Calculated properties

Calculations on missing O atom near the interface of a SiO<sub>2</sub> film on GaN(1-100) (0.7 Å into the amorphous SiO2 from interface 1, total charge 0, reaction: the O vacancy + H2 → 2 H on its cations) with r²SCAN + harmonic transition-state theory (remark: one path at one site in one model; an end point may not be fully relaxed; more than one step, with one saddle converged; the path dips below its end; the end differs between HSE06 and r2SCAN; only H's modes are counted; no tunnelling; not checked against measurements) yield a factor by which the reverse reaction is faster with hydrogen than with deuterium at 125 °C of 2.0 and a factor by which the reverse reaction is faster with hydrogen than with deuterium at 400 °C of 1.7.
Calculations on an O vacancy near the interface of SiO<sub>2</sub> on Si<sub>0.5</sub>Ge<sub>0.5</sub>(001) at the in-plane lattice constant of Si (5.7 Å into the amorphous SiO2 from interface 1, total charge 0, reaction: Si-Si + a free H atom → Si• + H-Si, or a bridge of H) with r²SCAN + harmonic transition-state theory (remark: one path at one site in one model; only H's modes are counted; no tunnelling; not checked against measurements) yield a factor by which the reverse reaction is faster with hydrogen than with deuterium at 125 °C of 4.3 and a factor by which the reverse reaction is faster with hydrogen than with deuterium at 400 °C of 2.3.
With r²SCAN + harmonic transition-state theory, we obtain for a C dangling bond (backed by three Si, a C adatom over a second-layer C) near the interface of SiO2 on the polar faces of 4H-SiC (0.5 Å into the amorphous SiO2 from interface 1, the Si face, (0001), of 4H-SiC against SiO2, total charge 0, reaction: among the atoms of C• + H2O, a step that breaks Si-C and O-H and forms C-H) (remark: one path at one site in one model; a more direct path may be much lower; only H's modes are counted, with one too many at the saddle; no tunnelling; not checked against measurements) a factor by which the reverse reaction is faster with hydrogen than with deuterium at 125 °C of 0.8 and a factor by which the reverse reaction is faster with hydrogen than with deuterium at 400 °C of 0.9.
With r²SCAN + harmonic transition-state theory, we obtain for an oxygen vacancy (V_O) in the vicinity of the β-Ga<sub>2</sub>O<sub>3</sub>(-201)/amorphous Al<sub>2</sub>O<sub>3</sub> interface (0.7 Å into the amorphous Al2O3 from interface 2, total charge +2, reaction: H in the O vacancy + H on a nearby anion → the vacancy + H2) (remark: one path at one site in one model; only H's modes are counted, with one too many at the saddle; no tunnelling; not checked against measurements) a factor by which the reverse reaction is faster with hydrogen than with deuterium at 125 °C of 1.8 and a factor by which the reverse reaction is faster with hydrogen than with deuterium at 400 °C of 1.5.